According to r2SCAN, an O atom (bonded to 3 Ga; 3.27 Å from the defect) at interstitial H (charge +1; as a hydroxyl; nearest metals Ga at 2.3 Å, Ga at 2.5 Å, Ga at 2.5 Å, Ga at 2.7 Å and Ga at 3.2 Å) in amorphous oxide of In and Ga in the atomic ratio 1:5 (remark: not checked against measurements; a learned potential made the glass; without the cell's charged background, about 0.2 eV higher per unit of positive charge; with the core hole its sign may differ) has an O 1s BE shift (initial state only) vs. mean O BE of the defect-free film of -0.86 eV and a change in the atom's initial-state O 1s binding energy on introducing the defect of 0.12 eV.

According to harmonic transition-state theory on RPBE//rev-vdW-DF2, the decomposition of SiH3CH3* to SiH2CH3* + H* over silicon-terminated tetragonal MoSi2(112) with preadsorbed iodine (5.6 atoms/nm²) (lateral cell area: 1.24 nm²) (remark: the layer rearranges into a higher form than its reference, and a lower one may exist; the surface itself rearranges; the barrier may be far too high, as the path may not begin at the reactant's lowest pose; the search may have missed a lower arrangement of the layer) has a log10 kb (s⁻¹ per site, unit coverages) at 300 °C of 6.1.

At the HISS level, a Si vacancy near the Al2O3/Si(001) interface (0.4 Å into the Si from interface 2, the lower (001) face of Si against Al2O3, at a site bonded to 2 O + 2 Si, Fermi level at the VBM of Si, against Si) (remark: one site in one model; includes a wider rearrangement of the stack; not converged with the cell's size; not checked against measurements) shows a defect formation energy in charge state 0 of 3.51 eV and a defect formation energy in charge state -1 of 4.19 eV.

According to r2SCAN, an As dangling bond (backed by one As, one Ga and one In) near the interface of Al2O3 on As-terminated In0.5Ga0.5As(001) (1.3 Å into the In0.5Ga0.5As from interface 1, the upper As-terminated (001) face of In0.5Ga0.5As against Al2O3, total charge 0, reaction: As-H + NH3 → As-NH2 + H2) (remark: one path at one site in one model; may include a change elsewhere in the stack; not checked against measurements) has a relative energy of the initial configuration (zero: neutral passivated defect alone + gaseous NH3) of -0.71 eV, a transition-state energy relative to the isolated neutral passivated site and gas-phase NH3 of 1.37 eV and an energy of the final state with respect to the neutral passivated site alone and a free NH3 molecule of 0.40 eV.

According to DD-PBE0 on HSE06 geometries, a Zr–Hf defect pair (Zr_Y–Hf_Y) in cubic yttria [Ia-3, #206] (charge +1, spin 1/2, on the Y site with 6 O at a mean 2.28 Å and the Y site with 6 O at a mean 2.28 Å, about C1 symmetry, nucleus: O with 1 Zr at 2.13 Å and 3 Y at 2.26 to 2.33 Å, 2.13 Å from the atom with the most spin) has a ¹⁷O A_iso of -10.4 MHz, a ¹⁷O anisotropic hfi parameter (A∥ − a)/2 of -5.46 MHz, a ¹⁷O quadrupole coupling constant of -1.42 MHz and a spin density integrated over the atom's Voronoi cell of 0.084 electrons.

According to r2SCAN, a H–Al defect pair (H_i–Al_Zn) in zinc-blende ZnS (charge 0, C3v symmetry, local vibrational mode: the 3rd highest of 5, 2-fold degenerate) has a fractional contribution of the defect's aluminum atom to the kinetic energy of the mode of 0.57, a highest single-atom kinetic energy fraction of the mode among 3 S neighbors at 2.31 Å from the defect Al atom of 0.12, a mode kinetic energy fraction on S at 2.31 Å from the defect Al atom (2nd highest value among 3 such neighbors) of 0.12 and a fraction of the mode's kinetic energy on an S atom 2.31 Å from the defect's Al (3rd largest fraction among 3 such atoms) of 0.12.

At the optB88-vdW//rev-vdW-DF2 level, the reaction HCOOH* → HCO* + OH* on Ir(111) precovered with 1.9 acac per nm² (1.61 nm² cell, acac: acetylacetonate) (remark: the same calculation in rev-vdW-DF2 missed its lab check on clean surfaces' barriers; the clean surface's cell may differ in width) shows a change in transition-state energy from the clean surface, with both energies relative to the gas of -0.16 eV.

At the ωB97X-D3(BJ) level, gaseous Sc(NEtMe)2(OH)⁺ (doublet, rearranged, cation of: bis(ethylmethylamido)(hydroxo)scandium) shows a zero-point energy correction of 6.332 eV.

According to r2SCAN-D4//ωB97X-D3(BJ), the gas-phase dissociation ScCl2(OSiMe3) → ScCl(OSiMe3) + Cl (remark: not checked against measurements) has a BDE(0 K) of 5.30 eV.

At the HISS + one-dimensional multiphonon theory with HSE06 coupling level, a H–Si defect pair (H_i–Si_C) in 4H-silicon carbide (at a hexagonal (h) C lattice site, total spin moment 1 μB in the 0 charge state and 0 μB in the -1 charge state, a metastable rather than ground state in the -1 charge state) (remark: one charge is never the lowest (negative U); other routes probably dominate; such values missed their lab check badly, and real capture can be far faster) shows a direct multiphonon hole capture cross-section at 300 K, charge state -1 of 1e-17 cm².

At the harmonic transition-state theory on r2SCAN+rVV10//rev-vdW-DF2 level, the dissociation of adsorbed MoO2Br2 into adsorbed MoO2Br and Br on B-precovered Mo(321) (16.2 B atoms per nm²) (lateral cell area: 1.11 nm²) (remark: the same calculation in rev-vdW-DF2 missed its lab check on clean surfaces' barriers; it may split as it lands; the search may have missed a lower arrangement of the layer; may be too fast, as any rise to the separated fragments isn't counted) shows a log10(k1/s⁻¹), forward step, T = 200 °C of 9.0, a log10(k1/s⁻¹), forward step, T = 300 °C of 9.6 and a log10(k1/s⁻¹), forward step, T = 400 °C of 10.1.

At the PBEsol on r2SCAN geometries level, a Cr-on-Ti substitution in titanium silicocarbide (Ti3SiC2) [P63/mmc, #194] (most favorable crystallographically distinct site) (remark: not checked against measurements) shows a Cr impurity formation energy, referenced to bulk Cr and bulk Ti of 1.58 eV.

According to PBEsol, polar orthorhombic (Pca21) ZrO2 with V on 3.12% of the cation sites and N on 1.56% of the anion sites (stress-free, one quasi-random Zr31VO63N cell) (remark: not checked against measurements) has a Hill bulk modulus, BH of 194 GPa and a polycrystalline shear modulus in the Hill approximation of 98 GPa.

According to r2SCAN, a Ga atom (with a share of the trapped electrons; neighbours O at 1.87, 1.96 and 1.98 Å; nearest metal Ga at 2.68 Å; 1.61 Å from the defect) at an O vacancy (charge 0; the missing O was bonded to 3 Ga; nearest metals Ga at 1.6 Å, Ga at 1.8 Å, Ga at 2.1 Å, Ga at 3.1 Å and Ga at 3.3 Å) in amorphous form of Ga2O3 (remark: such values missed their lab check; a learned potential made the glass) has a C_Q(⁷¹Ga) of -20.5 MHz and a ηQ of 0.57.

According to HSE06, a vacancy–S defect pair (V_Ga–S_P) in 3C-gallium(III) phosphide (charge -1, spin 1/2, about Cs symmetry, nucleus: Ga with 4 P at 2.34 to 2.38 Å, 2.34 Å from the atom with the most spin, mean of 2 alike) (remark: the isotropic part lacks core polarization) has a gallium-69 contact hyperfine constant of -38.1 MHz and an anisotropic part (A∥ − a_iso)/2 of the ⁶⁹Ga hyperfine interaction of 1.16 MHz.

According to rev-vdW-DF2//r2SCAN+rVV10, the reaction O-H* + BCl3 → O-BCl2* + HCl (first ligand exchange) on hydroxylated monoclinic HfO2(001) surface bearing 7.6 bridging OH per nm² (lateral cell size 1.06 nm²) (remark: r2SCAN+rVV10 missed its lab check on barriers; a higher saddle may lie on the way; a lower path may exist) has an E_act (adsorbed reactants → TS) of 0.99 eV, an energy of the activated complex with the isolated reactants taken as zero of -0.83 eV and a reverse activation barrier from an intermediate of 1.58 eV.